compound, functional, remark, work of separation W_sep [J/m2]
"Zr(0001) [P63/mmc] on AlF3(11-20) [R-3c], lattice match 3", r2SCAN+rVV10, this method failed a lab check: work of separation, 1.41